At the rev-vdW-DF2 level, the CH3CH2CH3/Rh(100) adsorption system shows a C-C bond length within the adsorbate of 1.52 Å.